DFT results

- tetragonal Ni4Ag3 (I4/mmm): PET-OMat-S (machine-learned potential) Voigt–Reuss–Hill shear modulus 43.72 GPa, E_VRH 118.2 GPa, C11 194.8 GPa, C12 86.79 GPa, C13 122.7 GPa, C33 148.6 GPa
- orthorhombic SrNiPdAlSi (Pma2): MACE-MPA-0 (machine-learned potential) Voigt–Reuss–Hill shear modulus 37.18 GPa, E_VRH 96.48 GPa, Poisson's ratio from the Hill-averaged bulk and shear moduli 0.297, polycrystalline longitudinal sound velocity 4.808 km/s, speed of sound (shear waves, polycrystal) 2.582 km/s, elastic-constant Debye temperature TD 325.6 K
- triclinic Cd2Hg2Te3S (P1): Stillinger-Weber (force field) Voigt–Reuss–Hill shear modulus 19.49 GPa, E_VRH 51.36 GPa, Poisson's ratio from the Hill-averaged bulk and shear moduli 0.318, polycrystalline longitudinal sound velocity 3.255 km/s, speed of sound (shear waves, polycrystal) 1.683 km/s, elastic-constant Debye temperature TD 177.8 K
- tetragonal Rh2ZnPtBi8 (I4/mmm): PET-OMat-S (machine-learned potential) Voigt–Reuss–Hill shear modulus 18.38 GPa, E_VRH 50.38 GPa, C11 109.3 GPa, C12 44.92 GPa, C13 43.52 GPa, C33 100.6 GPa
- trigonal Ti3Al3CN5 (P3m1): MACE-MPA-0 (machine-learned potential) Voigt–Reuss–Hill shear modulus 137.0 GPa, E_VRH 342.7 GPa, C11 416.8 GPa, C12 136.5 GPa, C13 116.5 GPa, C33 496.9 GPa
- hexagonal TaCu3 (P-6m2): PET-OMat-S (machine-learned potential) Voigt–Reuss–Hill shear modulus 22.10 GPa, E_VRH 62.83 GPa, C11 149.1 GPa, C12 138.1 GPa, C13 98.95 GPa, C33 237.8 GPa
- VW (Pm-3m): MACE-MPA-0 (machine-learned potential) Voigt–Reuss–Hill shear modulus 73.92 GPa, E_VRH 204.5 GPa, energy relative to the Cmmm phase -5.92 meV per atom, Poisson's ratio from the Hill-averaged bulk and shear moduli 0.383, polycrystalline longitudinal sound velocity 5.427 km/s, speed of sound (shear waves, polycrystal) 2.361 km/s
- orthorhombic Cr2Fe (Fmmm): MEAM (force field) Voigt–Reuss–Hill shear modulus 95.25 GPa, E_VRH 244.2 GPa, Poisson's ratio from the Hill-averaged bulk and shear moduli 0.282, polycrystalline longitudinal sound velocity 6.491 km/s, speed of sound (shear waves, polycrystal) 3.577 km/s, elastic-constant Debye temperature TD 520.1 K
- rhombohedral NiPbH6 (R-3m): optB88-vdW Voigt–Reuss–Hill shear modulus 24.82 GPa, E_VRH 63.07 GPa, Poisson's ratio from the Hill-averaged bulk and shear moduli 0.270, polycrystalline longitudinal sound velocity 3.605 km/s, speed of sound (shear waves, polycrystal) 2.022 km/s
- fcc Ar: rVV10 Voigt–Reuss–Hill shear modulus 2.34 GPa, E_VRH 6.01 GPa, C11 6.34 GPa, C12 3.79 GPa, C44 3.51 GPa [expt.: shear modulus = 1 GPa (solid, 76.8 K, Hill average of single-crystal elastic constants), Young's modulus = 3.5 GPa (solid, 0 K), C11 = 4.39 GPa (solid, single crystal, extrapolated to 0 K), C12 = 1.56 GPa (solid, single crystal, 82.3 K, Brillouin scattering), C44 = 0.98 GPa (solid, single crystal, 80 K)]
- InS (Fm-3m), at 1.5 GPa: PET-MAD-S 1.6 (machine-learned potential) Voigt–Reuss–Hill shear modulus 26.15 GPa, E_VRH 68.16 GPa, C11 111.1 GPa, C12 31.16 GPa, C44 19.55 GPa, Poisson's ratio from the Hill-averaged bulk and shear moduli 0.303
- Y4AlS3 (I4/mmm), on the lattice of Y4InS3: PET-OMat-S (machine-learned potential) Voigt–Reuss–Hill shear modulus 39.98 GPa, E_VRH 98.53 GPa, C11 140.9 GPa, C12 18.95 GPa, C13 18.50 GPa, C33 159.3 GPa